Computed values

GGA-PBEsol gives the band of the antisymmetric C-H stretch of CH3 bonded to Si (the lower in wavenumber of 2 such; one mode per cell) at the reacting site after the step SiMe3(NMe2) → SiMe3* + NMe2* on pristine β-Si₃N₄(0001) (slab model with a cell area of 1.5 nm²) (remark: not checked against measurements; the product may have lower forms; rough, from few k-points) a total in-plane IR intensity per cell (both components added) of 6.1 km/mol. DD-PBE0 on HSE06 geometries gives a pair made of magnesium substituting for zinc and tungsten substituting for indium in monoclinic InGaZnO₄ (indium gallium zinc oxide) in P2/m, monoclinic (Ga and Zn ordered in rows, charge +1, spin 1, on the In site with 6 O at a mean 2.19 Å, about C1 symmetry, nucleus: In with 6 O at 2.14 to 2.24 Å, 3.34 Å from the atom with the most spin, mean of 2 alike) (remark: sensitive to the k-mesh) a ¹¹⁵In nuclear quadrupole coupling constant of 155 MHz and a N↑ − N↓ in the atom's Voronoi cell of 0.018 electrons. GGA-PBEsol predicts that the band of the torsion of OH bonded to Si (one mode per cell) at the reacting site after the step O-Ru(C5H5)* + H2O → O-Ru(OH)* + CpH (earlier: RuCp2 binds at O-H and loses Cp as CpH) on Q³ α-cristobalite SiO₂(101) surface (4.9 SiOH nm⁻²) (slab model with a cell area of 1.6 nm²) (remark: such values missed their lab check in r2SCAN+rVV10; the product may have lower forms) has a band position (harmonic approximation) of 811 cm-1. r2SCAN+rVV10//rev-vdW-DF2 predicts that CH₃CH₂I(ads) → CH₃CHI(ads) + H(ads) on Ru(0001) with 1.3 nm⁻² of preadsorbed hexafluoroacetylacetonate (1.59 nm² cell, hfac: hexafluoroacetylacetonate) (remark: the same calculation in rev-vdW-DF2 missed its lab check on clean surfaces' barriers; only an estimate, as no saddle converged; the clean surface's cell may differ in width; the clean surface's value is doubtful; further bonds break past the saddle) has a ΔETS relative to the clean surface (gas-phase reference for both) of 0.26 eV. r2SCAN with a full core hole gives an O atom (neighbours Ga at 1.89 Å (which has 4 O), Ga at 1.90 Å (4 O), Ga at 2.02 Å (4 O); 1.98 Å from the defect) at an O vacancy (charge 0; the missing O was bonded to 3 Ga; nearest metals Ga at 1.5 Å, Ga at 1.7 Å, Ga at 1.9 Å, Ga at 3.6 Å and Ga at 3.6 Å) in indium gallium oxide (amorphous, 1 In per 5 Ga) (broadening width 1 eV, energies corrected to reproduce the experimental peak in ZnO) (remark: not checked against measurements; a learned potential made the glass) an O K-edge absorption cross section at the 1st of 4 peaks of 0.78 Mb, a cross section at the 2nd of 4 maxima in the O K-edge NEXAFS of 0.79 Mb, a maximum cross-section of the 3rd of 4 peaks in the O K-edge absorption spectrum of 0.71 Mb and an oxygen K-edge X-ray absorption cross section at peak 4 of 4 of 0.74 Mb. r2SCAN+rVV10//rev-vdW-DF2 gives decomposition of adsorbed Mo(C₆H₆)₂ to adsorbed Mo(C₆H₆) and adsorbed C₆H₆ on the Mo(321) surface (remark: this method puts whole depositions too far uphill; an adsorbate's ring lies on the surface, and has nearly left its metal) a reaction energy at infinite separation of the adsorbed species of -0.81 eV. r2SCAN meta-GGA predicts that a Zn atom (bonded to 5 O at 1.96 to 2.34 Å) in gallium zinc oxide (amorphous, 1 Ga per 1 Zn) (defect-free, melt-quenched sample 4) (remark: such values missed their lab check; a learned potential made the glass) has a ⁶⁷Zn NQCC (C_Q) of 14.6 MHz and an electric field gradient asymmetry parameter of 0.63. HSE06 hybrid DFT predicts that interstitial copper near the interface between amorphous HfO₂ and the underlying amorphous In₃GaZn₂O₈ (in amorphous In₃GaZn₂O₈, 0.5 Å from interface 2, coordinated by 4 O and 1 Zn in charge state +3 and by 2 O and 1 Zn in charge state +1) (remark: one site in one model; shallow levels aren't counted; includes a wider rearrangement of the stack) has a q(EF = E_VBM), a-In₃GaZn₂O₈ of 3 e and a thermodynamically stable charge state for EF at the a-In₃GaZn₂O₈ CBM of 2 e. r2SCAN meta-GGA gives a substitutional titanium impurity in cubic diamond (C) (net spin moment: 1 μB for charge +1, 0 μB for charge 0) (remark: one charge would lose its carrier to a band; from an extrapolated curve; such values missed their lab check) a relaxation energy in charge state +1, from the equilibrium geometry of charge state 0 of 0.10 eV and a S (q = +1, from the q = 0 geometry) of 2.1. r2SCAN with HSE06 band edges gives calcium substituting for aluminum in luzonite Ga₃AlAs₄ (atomically ordered alloy, growth limit most favourable to defect formation, calcium and aluminum chemical potentials of -2.56 and -1.21 eV, respectively, measured from the elements) (remark: not checked against measurements) a charge-state -1 formation energy (EF at the VB maximum) of 2.85 eV and a defect formation enthalpy with the Fermi energy at midgap of 2.01 eV. r2SCAN meta-GGA gives a Si dangling bond (backed by three O) with added NH2 near the interface of SiO2 on Si0.75Ge0.25(110) strained to Si (4.3 Å into the amorphous SiO2 from interface 2) (remark: one site in one model; the site was built around H, so may be tight; a lower structure may be missing; not checked against measurements) a passivation reaction energy (exothermic negative), exchanging atoms with N₂ and H₂ gas molecules, Fermi level at mid-gap of Si₀.₇₅Ge₀.₂₅ of -3.45 eV and an energy of passivation by NH₃ with release of 1/2 H₂ (exothermic if negative), Fermi level at mid-gap of Si₀.₇₅Ge₀.₂₅ of -2.46 eV. GGA-PBEsol predicts that the band of the Mo-Cl stretch of Cl bonded to Mo (one mode per cell) at the reacting site before the step MoO2Cl* → MoO2* + Cl* (earlier: MoO2Cl2 dissociates at its bond to Cl) on bare p(2x2) Ge(100) slab with buckled Ge–Ge dimers (slab model with a cell area of 1.3 nm²) (remark: not checked against measurements; rough, from few k-points) has a total in-plane IR intensity per cell (both components added) of 74 km/mol. PBEsol on r2SCAN+rVV10 geometries gives perovskite BaTiO3 with 1 Ga for Ti and 1 Ta for Ti in 8 formula units (lowest arrangement found, stress-free, space group Cm, pseudocubic axes a ≤ b ≤ c) (remark: not checked against measurements) a mean Born dynamical charge of oxygen in the a direction of -3.01 e, a bb component of the Born effective charge tensor averaged over O sites of -3.01 e and a mean O Born charge Z* parallel to the c axis of -2.89 e. DD-r2SCAN gives a pair made of tungsten substituting for hafnium and hydrogen in an interstitial position in monoclinic HfO₂ in P2₁/c, monoclinic (net spin moment: 0 μB for charge +3, 1 μB for charge +2) (remark: the pair isn't bound at some charges; from an extrapolated curve; such barriers missed their lab check, and real ones can be far lower) a height of the crossing point above the initial-state minimum in the configuration coordinate diagram, electron capture at q = +3 of 1.84 eV. harmonic transition-state theory on optB88-vdW//rev-vdW-DF2 gives the reaction RhCl(CO)2* → Rh(CO)2* + Cl* on Rh(111) precovered with 11.9 Al per nm² (1.01 nm² cell) (remark: the same calculation in rev-vdW-DF2 missed its lab check on clean surfaces' barriers; the search may have missed a lower arrangement of the layer; may be too fast, as any rise to the separated fragments isn't counted) a log10 of the reaction probability per gas-surface collision at 300 °C of 0.0. rev-vdW-DF2 gives bond cleavage in SiH₄* to yield SiH₃* and H* on Ir(211) with an acetylacetonate adlayer of 1.6 ligands nm⁻² (1.82 nm² cell, acac: acetylacetonate) (remark: this method missed its lab check on clean surfaces' barriers; the layer has a lower arrangement that the search missed; counts from the reactant's rearranged layer; the search may have missed a lower arrangement of the layer; the saddle is mainly another motion than the bond's breaking; further bonds break past the saddle) a transition-state energy relative to the gas-phase reactant of 0.19 eV. HSE06 + transition-state theory with r2SCAN prefactors predicts that amorphous indium hafnium oxide (In:Hf = 5:1 in atomic ratio) with interstitial hydrogen (model 3 (155 atoms/cell)) (remark: a learned potential made the glass; the activation energy is too high, to judge by measurements on In-Ga-Zn oxides) has a log10(D [cm²/s]) (q = +1, T = 100 °C) of -16.9, a log10(D [cm²/s]) (q = +1, T = 200 °C) of -13.6, a log10(D [cm²/s]) (q = +1, T = 300 °C) of -11.5 and a log10(D [cm²/s]) (q = +1, T = 400 °C) of -10.0. HISS predicts that a pair made of a substitutional aluminum impurity and a substitutional tin impurity in diamond cubic Si in Fd3̄m, cubic (net spin moment: 1 μB for charge 0, 0 μB for charge -1) (remark: the pair isn't bound at some charges; such values missed their lab check) has an Eem for electron capture at q = 0 (vertical, if radiative) of 0.91 eV, a vertical photoionisation energy for electron release from charge state -1 of 1.26 eV, a vertical emission energy for radiative capture of a hole by the defect in charge state -1 of 0.16 eV and a vertical valence-band-to-defect transition energy, initial charge 0 of 0.51 eV. HSE06 on r2SCAN+rVV10 geometries gives ferroelectric orthorhombic (Pca2_1) ZrO₂ with 1.56% uncompensated oxygen vacancies (per O site) ((001) film strained 0% biaxially, Zr₃₂O₆₃ model cell, O migrating across the cation planes during uniform switching via Pbcm) (remark: not checked against measurements) a barrier height for polarization switching of 157.7 meV per formula unit. PW6B95-D3(BJ)//ωB97X-D3(BJ) predicts that the gas-phase oxidative-addition pathway from Ru(CH₂CHCHCH₂)(CO)₂ + GeH₄ to RuH(CH₂CHCHCH₂)(GeH₃)(CO)₂ (remark: the same calculation in ωB97M-V missed its lab check on transition metals' reaction enthalpies; a species has a lower, rearranged form) has a ΔrH(298 K) of -98.4 kJ/mol. RPBE on r2SCAN+rVV10 geometries predicts that one V atom on free-standing monolayer 1T-HfSe2 with one Se vacancy in the upper face (remark: the same calculation in r2SCAN+rVV10 missed its lab check) has a −ΔE_ads at the most stable site, relative to the free atom of 3.27 eV and an energy at the most stable site relative to an adatom on the pristine sheet of -0.27 eV. r2SCAN meta-GGA gives a pair made of gallium substituting for indium and zinc substituting for indium in c-In₂O₃ (net charge -1, on 6-fold In (In–O distance 2.18 Å) and 6-fold In (In–O distances 2.13 to 2.23 Å) sites) an O Bader charge averaged over 2 atoms located 3.5 Å from the center of the defect of -1.29 e, a net Bader charge of one oxygen atom located 3.6 Å from the centre of the defect of -1.28 e, a net Bader charge of one indium atom located 3.9 Å from the centre of the defect of 1.94 e and a net Bader charge of one indium atom located 4.5 Å from the centre of the defect of 1.93 e. PBE0-D3(BJ)//ωB97X-D3(BJ) gives the reactant complex of the gas-phase insertion TaH3Cp2 + SiF2 → TaH2(SiHF2)Cp2 (spin multiplicity 1) (remark: not checked against measurements) a H_rel (298 K, separated reactants as zero) of -68.4 kJ/mol. r2SCAN+rVV10 gives BF₃ adsorption on fluorinated β-Ga₂O₃(010) (2.9 F_t and 8.7 F_br per nm²) (non-dissociative adsorption, θ = 0.73 nm⁻²) (remark: the surface is metastable, as it has a lower form) a shortest F-Ga bond length between adsorbate and surface of 1.98 Å, a shortest B-F bond length between adsorbate and surface of 1.54 Å and a largest B-F bond length change, adsorbed minus free molecule of 0.154 Å. HSE06 hybrid DFT predicts that Cd on Ga's site next to Mg on Ga's site in wurtzite GaN in P63mc (charge 0, spin 1, about Cs symmetry, nucleus: Ga with 4 N at 1.90 to 1.95 Å, 3.98 Å from the atom with the most spin, mean of 2 alike) has a ⁶⁹Ga quadrupole coupling constant of 16.8 MHz, an asymmetry parameter η of 0.82, a N↑ − N↓ in the atom's Voronoi cell of -0.006 electrons, a spin-up minus spin-down s occupation in the atom's PAW sphere of -0.005 electrons, a local p-channel spin population (PAW-sphere projection) of -0.008 electrons and a d-projected spin magnetization within the atom's PAW sphere of 0.009 electrons. r2SCAN meta-GGA predicts that a Ga atom (bonded to 4 O; 3.00 Å from the defect) at an O vacancy (charge 0; the missing O was bonded to 1 Ga and 3 Zn; nearest metals Zn at 1.7 Å, Zn at 1.8 Å, Zn at 1.9 Å, Ga at 3.0 Å and Zn at 3.2 Å) in amorphous Ga-Zn oxide (Ga:Zn = 1:2) (remark: not checked against measurements; a learned potential made the glass; includes a lasting rearrangement of the glass; with the core hole its sign may differ) has an initial-state Ga 1s core-level shift (CLS) from the mean Ga binding energy in the defect-free film of 0.31 eV and a change in the atom's initial-state Ga 1s binding energy on introducing the defect of -0.14 eV. r2SCAN ΔSCF gives a pair made of tellurium substituting for arsenic and hydrogen in an interstitial position in zinc-blende AlAs (charge 0, atom: As with 4 Al at 2.43 to 2.46 Å, 3.0 Å from the defect) (remark: such values missed their lab check; one k-point can split like atoms by about 0.3 eV) a ΔEB(As 3d) relative to the perfect crystal of -0.13 eV, an initial-state contribution to the As 3d core-level shift relative to the perfect crystal of -0.13 eV and a final-state contribution to the As 3d core-level shift relative to the perfect crystal of 0.00 eV. ωB97M-V/SMD//B3LYP-D4 predicts that the aqueous cleavage of the Si-Ge bond of SiH2-Ge on an edge of a ten-atom cage cut from silicon and capped with H, as on a (100) face, with Si elsewhere (a cluster model of SiGe) by HF2⁻ (1 M etchant, 3 more waters treated explicitly, associative channel) (remark: this method missed its lab check) has an electronic energy of the pre-reaction complex with respect to the separated reactants of -26.2 kJ/mol, a TS1 electronic energy relative to the free reactants (Si-F bond forms) of -0.7 kJ/mol, an electronic energy of intermediate 1 (adduct) referenced to the infinitely separated reactants of -13.5 kJ/mol, an electronic energy of the second intermediate (bond cleaved, new group on the central atom) relative to the separated reactants of -4.2 kJ/mol, an electronic energy of the third saddle point (H transfer) relative to the separated-reactant limit of 15.2 kJ/mol and a product complex (PC) electronic energy relative to infinitely separated reactants of -91.3 kJ/mol. RPBE on r2SCAN geometries gives vanadium diffusion by exchange with a vacancy in orthorhombic Ni₂Si (nickel silicide) in Pnma, orthorhombic (Ni-site species + V_Ni pair, cell setting with b < a < c) (remark: not checked against measurements; activation energies built on it missed their lab check) an activation energy for migration in the [010] direction of 1.53 eV, an upper bound on the migration barrier for three-dimensional diffusion of 1.82 eV and an E_saddle,max (solute hops) − E_min (solute–vacancy pair) of 1.21 eV. GGA-PBEsol gives the band of the symmetric C-H stretch of CH3 bonded to Si (3 modes per cell) at the reacting site after the step SiMe3(NMe2) → SiMe3* + NMe2* on bare Cu(110) surface (slab model with a cell area of 1.1 nm²) (remark: such values missed their lab check in r2SCAN+rVV10; the product may have lower forms) an intensity-weighted ⟨ν̃_harm⟩ of 2912 cm-1. TASK on r2SCAN+rVV10 geometries predicts that a shorted capacitor of monoclinic (P21/c) Hf0.5Zr0.5O2 (001) between Ir(110) electrodes (8 cation planes thick, ordered alloy, clamped to the polar phase's lattice, twofold axis a along the polar phase's long axis, fcc Ir strained to fit the film, abrupt single-domain model) (remark: the same calculation in HSE06 missed its lab check) has an electron barrier height averaged over both interfaces of 2.54 eV and a (Φp,top + Φp,bottom)/2 of 2.62 eV. r2SCAN meta-GGA predicts that interstitial H in amorphous In-W oxide (In:W = 5:1) (charge +1, as a hydroxyl whose O is bonded to W at 2.16 Å, In at 2.24 Å, In at 2.63 Å, with the next O 1.97 Å from H) (remark: a learned potential made the glass; this method's wavenumbers just missed their lab check) has an O-H stretching vibration wavenumber without anharmonic correction of 3584 cm-1, an O–H bond distance of 0.973 Å and a Bader charge on H of 0.61 e.